Computed values

Crystal	Symmetry	Case	Method	Vacuum work function [eV]	experiment
LaSrO(100) slab	C2/m, #12	top layer 2 La, then 4 O	r²SCAN+rVV10	3.30	-
MoNbTa₂B₄(102) slab	Amm2, #38	top layer Nb, then 2 B	r2SCAN	4.30	-
CuZr₄P(100) slab	P4/mcc, #124	top layer half a plane of Cu, then Zr	r2SCAN	3.66	-
MnP-type RhSb(101) slab	-	top layer Sb, then Rh₂Sb	r2SCAN	4.84	-
Ti₄Sr₄O₁₁(100) slab	Amm2, #38	top layer Ti₂O₃, then 2 O	r2SCAN	3.03	-
Y5Pt3	P63/mcm	(0001) surface, ending in 2 Y over Y3Pt3	r2SCAN	2.57	-
Bi₂Zn₂Ba₂O(0001) slab	P6₃/mmc, #194	top layer BaO, then Zn	r²SCAN+rVV10	1.61	-
AgSc₃N(101) slab	I4/mcm, #140	top layer Sc, then ScAg	r2SCAN	3.86	-
ZnNi₄Zr(111) slab	F4̄3m, #216	top layer half a plane of Zn, then 3 Ni	r2SCAN	4.43	-
Pd₅Ca(101̄1) slab	P6/mmm, #191	top layer half a plane of Pd, then Pd and Pd	r2SCAN	4.52	-
IrMnZr(001) slab	Imma, #74	top layer Zr, then 2 Ir and Zr	r2SCAN	3.45	-
Sc₅Ge₂Te₂(110) slab	Cmce, #64	top layer Sc, then Sc and Ge	r2SCAN	2.99	-
InIrTb(101̄0) slab	P6̄2m, #189	top layer Tb, then Ir	r2SCAN	3.21	-
Co₆MgP₄(202̄1) slab	P6̄m2, #187	top layer P, then 2 P	r2SCAN	4.62	-
BiIn2S4	Imma	(110) surface, ending in half a plane of In over S	r²SCAN+rVV10	4.44	-
CrBeCe₃S₇(101̄1) slab	P6₃, #173	top layer S, then Be, half a plane of S, S and Ce	r2SCAN	4.54	-
Ti₆O₂N(101̄0) slab	P3̄1m, #162	top layer Ti₂O, then Ti₂N	r2SCAN	3.22	-
Sn₃AlZr₅(101̄1) slab	P6₃/mcm, #193	top layer Zr, then Al	r2SCAN	3.73	-
FeNb₂B₂(100) slab	P4/mbm, #127	top layer B, then Nb	r2SCAN	4.03	-
MgZn2-type Os₂Sm(0001) slab	-	top layer half a plane of Os, then Sm	r2SCAN	2.52	-
Rh₅CoMg₂B₂(110) slab	P4/mbm, #127	top layer 2 Co, then MgRh₂	r2SCAN	4.30	-
MgScY₂O(001) slab	P4/mmm, #123	top layer Y₂O, then ScMg	r2SCAN	3.00	-
Ti₂GeSi(111) slab	Amm2, #38	top layer Ge, then Ti	r2SCAN	4.41	-
Ga₃Mg₉Sr(010) slab	C2/m, #12	top layer half a plane of SrMgGa, then 2 Mg	r2SCAN	3.15	-
Cs	Im-3m	(110) surface, ending in half a plane of Cs over Cs	r2SCAN	1.89	work function = 2.18 eV (bcc, single crystal, (110) face)
V₂Hf(110) slab	I4₁22, #98	top layer Hf, then 2 V	r2SCAN	3.63	-
TaSc₅C₄(201̄) slab	C2/m, #12	top layer Sc, then 2 C	r2SCAN	2.46	-
PbPt2O4	P-1	(10-1) surface, ending in Pb over O	r2SCAN	4.56	-
Cu₃SiO₄(112) slab	I4̄2m, #121	top layer O, then Cu₃Si	r2SCAN	7.67	-
L10 NiCo(001) slab	P4/mmm, #123	top layer Ni, then Co	r2SCAN	4.57	-
CdNd₂Ge₂(110) slab	P4/mbm, #127	top layer Nd, then 2 Cd	r2SCAN	3.16	-
Nd3S4	I-43d	(211) surface, ending in half a plane of S over S and Nd	r2SCAN	3.57	-